[HSE06 on r²SCAN geometries] amorphous InGaO_x (In/Ga = 2/1), H atom (neighbours Ga at 1.59 Å (which has 3 O), In at 2.16 Å (5 O); nearest O at 2.31 and 2.36 Å) at an O vacancy with one H 2.7 Å away (charge 0; as H on metal; the missing O was bonded to 2 In and 2 Ga; the metals nearest to the vacant site are In at 1.9 Å, Ga at 2.1 Å, In at 2.2 Å, Ga at 2.5 Å and Ga at 3.6 Å) (remark: a learned potential made the glass; this form is never the stable one in HSE06): spin-up minus spin-down s-electron count in the atomic PAW sphere = 0.020 electrons
[r²SCAN+rVV10] polar orthorhombic (Pca21) HfO2 with Si on 3.12% of the cation sites and Ce on 3.12% of the cation sites, stress-free, one quasi-random Hf30SiCeO64 cell: mean strain-clamped static permittivity, electronic plus ionic = 22.3, ε11^S (static, a = long axis) = 19.4, low-frequency dielectric constant along [010], clamped cell = 24.3, polar-axis (c) static dielectric constant, strain-clamped = 23.3
[HSE06] HfZrO4 (No. 7), scandium–vacancy complex (Sc_Hf–V_O), on the O site with 2 Hf + 2 Zr neighbours at a mean 2.19 Å, net spin 1 μB at charge 0 and 0 μB at charge -1, in a metastable form at charge 0 (remark: such values missed their lab check): FWHM at 0 K of the luminescence from electron capture by a centre of charge 0 = 0.47 eV
[DD-PBE0 + transition-state theory with r²SCAN prefactors] O vacancy in amorphous In-Ga-Sn-Zn oxide (In:Ga:Sn:Zn = 2:1:1:2), mean over sites (remark: a learned potential made the glass; not checked against measurements; only 11 of 24 sites gave a value; in r2SCAN it would probably ionise first at most sites; a larger cell would probably lower r2SCAN's barrier at most sites): log10(k/s⁻¹) for the lowest-barrier vacancy jump at 100 °C, q = 0 = -12.9, log10(k/s⁻¹) for the lowest-barrier vacancy jump at 250 °C, q = 0 = -5.2, log10(k/s⁻¹) for the lowest-barrier vacancy jump at 400 °C, q = 0 = -1.0
[HSE06-D3(BJ)//r²SCAN+rVV10] Si(111), with one H on each top Si atom, etch step (*Si)3SiCl + HF(g) → (*Si)2SiClF + *SiH (HF breaking the Si-Si back bond), 1.15 nm² cell (remark: not checked against measurements; other bonds change too): reaction energy ΔEr (product relative to isolated reactants) = -0.06 eV
[RPBE//rev-vdW-DF2] surface reaction SiH4(ads) + F(ads) → SiH3(ads) + HF(ads) on Ru(0001) bearing 11.8 preadsorbed F per nm², 1.02 nm² cell (remark: the barrier may be too high, as the path starts above the reactants' lowest state; only an estimate, as no saddle converged): transition-state energy relative to the separately adsorbed reactants = 1.72 eV
[r²SCAN ΔSCF on r²SCAN+rVV10 geometries] a-HfO2 with OH coverage of 6.7 nm⁻², Ta atom (bonded to 5 F, and to 2 O of the surface) of intact adsorbed TaF5, coverage 0.84 per nm² (remark: not checked against measurements; one small patch, and a learned potential made the glass; less sure for a transition metal in a compound): initial-state contribution to the tantalum 4f7/2 chemical shift from tantalum with 5 bonded fluorine neighbours in TaF5 vapour = -1.38 eV
[r2SCAN] amorphous InGaZnO4 (cooled at 3 K/ps), O atom (bonded to 3 In and 1 Zn; 2.76 Å from the defect) at an O vacancy with one H 2.2 Å away (charge -1; as H on metal; the missing O was bonded to 2 Ga and 1 Zn; the metals nearest to the vacant site are Ga at 1.6 Å, Ga at 1.6 Å, Zn at 2.1 Å, Ga at 3.2 Å and Zn at 3.4 Å) (remark: such values missed their lab check; a learned potential made the glass; metals trap two of the electrons, and in HSE06 such forms are almost never as stable as charge +1): ¹⁷O quadrupolar coupling constant C_Q = -1.55 MHz, EFG asymmetry parameter η = 0.75
[r²SCAN+rVV10] wurtzite Al0.67Sc0.33N with Hf on 4.17% of the cation sites and C on 4.17% of the anion sites, stress-free, one quasi-random Al30Sc16Hf2C2N46 cell, uniform polarization reversal through the layered hexagonal structure (remark: this method missed its lab check; real films switch at far lower fields): forward-switching intrinsic Ec, from the steepest gradient of the energy–polarization path = 11.4 MV/cm, intrinsic Ec from the steepest slope of the path (backward) = 10.5 MV/cm
[r2SCAN] a-Sn-Zn-O (Sn:Zn = 1:2) containing an H_i defect, charge +1, as a hydroxyl whose O is bonded to Sn at 2.07 Å, Sn at 2.14 Å, Zn at 2.40 Å, with the next O 1.93 Å from H (remark: a learned potential made the glass; this method's wavenumbers just missed their lab check): harmonic vibrational frequency of the O-H stretch = 3421 cm^-1, interatomic distance of the O–H bond = 0.982 angstrom, q_Bader(H) = 0.63 e
[rev-vdW-DF2 on r²SCAN+rVV10 geometries] glassy GeSe, reaction Ge-Se + HCl → Ge-Cl + H-Se of one molecule with one Ge-Se bond, at one 2.4 Å bond picked as typical, with the attacked Ge bonded to 2 Se and 2 Ge, and the leaving Se to 2 Ge at an angle of 96° to the bond (remark: not checked against measurements; a learned potential made the glass): pre-reactive complex energy relative to the separated reactants (free molecule and empty glass) = 0.05 eV
[PBE0-D3(BJ)/SMD//B3LYP-D4] aqueous cleavage of the Si-Sb bond of Si(OH)3-SbH2 (a cluster model of antimony-doped silicon) by HF, 3 further explicit waters, etchant at 1 mol/L, associative path (remark: this method missed its lab check): product-complex free energy at 25 °C, referenced to the free reactants = -76.3 kJ mol⁻¹
[PBEsol on rescaled r²SCAN geometries] orthorhombic TiSi2 (No. 63), freestanding [001]-oriented nanowire, 0.78 nm in diameter,, 12 atoms per repeat, as Ti4Si8 (remark: not checked against measurements): energy per atom relative to the bulk crystal at 0 K = 1.024 eV per atom, (E − E_bulk)/A at 0 K (A the nominal surface area) = 2.28 J/m²
[HSE06] cubic GaAl3P4 (No. 215), nitrogen interstitial, an ordered alloy (remark: a lower state may be missing; this method missed its lab check on levels): emission bandwidth at 300 K for hole capture by a center of charge -1 = 0.47 eV
[ωB97M-V/SMD//B3LYP-D4] intermediate of aqueous H2O2-mediated Si–Si bond oxidation in SiH(SiH3)2-SiH3, a cluster model of Si, 1 further explicit water, etchant at 1 mol/L, multistep oxidation; at this point: with the bond whole: bond order (Wiberg) of the Si–Si linkage to the departing fragment = 0.95, IAO atomic charge at the Si centre = -0.02 e, net atomic charge of the leaving Si from IAO population analysis = 0.53 e
[ωB97M-V/C-PCM//B3LYP-D4] aqueous oxidation of the Si-Sb bond of SiH2(OH)-SbH2 (a cluster model of antimony-doped silicon) by HO2⁻, 3 further explicit waters, etchant at 1 mol/L, multistep oxidation (remark: this method missed its lab check; the change with temperature is unreliable): common logarithm of the transition-state theory (TST) rate per bond per second in 1 molar etchant at 80 °C = 4.5
[HSE06 ΔSCF on r²SCAN geometries] a-InGaZnO (In:Ga:Zn = 3:2:1), Ga atom (neighbours O at 1.84, 1.87, 1.87 and 1.92 Å; nearest metal In at 3.17 Å; 2.46 Å from the defect) at interstitial H (charge +1; as a hydroxyl; nearest metals Zn at 2.4 Å, Ga at 2.5 Å, Zn at 2.5 Å, In at 2.9 Å and In at 3.1 Å) (remark: not checked against measurements; a learned potential made the glass; without the cell's charged background, about 0.2 eV higher per unit of positive charge): Ga 2p binding energy relative to the average for gallium in the defect-free film = 0.09 eV
[harmonic transition-state theory on optB88-vdW//rev-vdW-DF2] reaction CoCp2* → Co(cyclo[CCHCHCHCH])(Cp)* + H* on Co/Si-terminated CoSi(100) precovered with 10.2 H per nm², 1.56 nm² cell (remark: the same calculation in rev-vdW-DF2 missed its lab check on clean surfaces' barriers; any barrier to entering the layer is left out; may be too fast, as any rise to the separated fragments isn't counted): log10 of the reactive uptake coefficient at 300 °C, excluding site blocking by the layer = -0.1
[r2SCAN] amorphous In-Zn oxide (In:Zn = 1:3), O atom (bonded to 1 In and 2 Zn; 1.56 Å from the defect) at interstitial H (charge +1; as a hydroxyl; nearest metals Zn at 2.3 Å, Zn at 2.4 Å, In at 2.6 Å, In at 2.8 Å and In at 2.9 Å) (remark: not checked against measurements; a learned potential made the glass; without the cell's charged background, about 0.2 eV higher per unit of positive charge; with the core hole its sign may differ): initial-state oxygen 1s core-electron binding energy minus its mean value in the film without defects = 0.38 eV, O 1s binding energy shift without final-state effects, relative to the same atom in the absence of the defect = 0.62 eV
[r2SCAN] a-InGaZnO (In:Ga:Zn = 2:1:1), In atom (bonded to 4 O and 1 H; to 5 O without the defect; 1.86 Å from the defect) at an O vacancy holding two H (charge 0; as two H on metals; the missing O was bonded to 1 In, 2 Ga and 1 Zn; nearest metals Ga at 1.7 Å, Zn at 1.8 Å, In at 2.2 Å, Ga at 3.1 Å and In at 3.7 Å) (remark: not checked against measurements; a learned potential made the glass; with the core hole its sign may differ): initial-state indium 1s core-electron binding energy minus its mean value in the film without defects = 0.04 eV, In 1s binding energy shift without final-state effects, relative to the same atom in the absence of the defect = -0.17 eV
[PBEsol on rescaled r²SCAN geometries] cubic BaSnO3 (No. 221), (100) cleavage, cubic perovskite structure, cut between atomic planes 2.07 Å apart, with Ba and O outermost on one side and Sn and O on the other (remark: not checked against measurements; may depend on the slab's thickness): relaxed cleavage energy (sum over both faces, 1×1 cell) = 2.21 J/m², unrelaxed cleavage energy (total for both faces) = 2.32 J/m²
[rev-vdW-DF2 on r²SCAN+rVV10 geometries] glassy La2Si2O7, reaction La-O + HBr → La-Br + H-O of one molecule with one La-O bond, at one 2.46 Å bond picked as typical, with the attacked La bonded to 6 O, and the leaving O to 1 Si and 2 La at angles of 120° and 132° to the bond (remark: the same calculation in r2SCAN+rVV10 missed its lab check on reaction energies; a learned potential made the glass; other bonds change too; the search is unsure in glasses with a metal; the molecule falls apart with no barrier; includes a lasting rearrangement of the glass): ΔE_rxn (vs. free molecule + empty glass, negative = favourable) = 0.23 eV
[r²SCAN+rVV10] a free-standing (101) film of 8 cation layers cut from polar orthorhombic (Pca21) ZrO2, polar axis c, at +1.5% biaxial strain, bare (remark: not checked against measurements; it may have no barrier to the lower form; only metastable): interlayer spacing between cation layers 7 and 8 (numbered from the positively polarized surface) = 1.676 angstrom
[LAK on r²SCAN geometries] amorphous In-Ga-Zn oxide (In:Ga:Zn = 3:1:1), O atom (bonded to 3 Ga; 3.00 Å from the defect) at interstitial H (charge -1; as H on metal; nearest metals In at 1.8 Å, In at 2.3 Å, In at 2.7 Å, In at 3.0 Å and Ga at 3.2 Å) (remark: such values missed their lab check; a learned potential made the glass; usually not the lowest form at this charge): ¹⁷O quadrupolar coupling constant C_Q = 4.87 MHz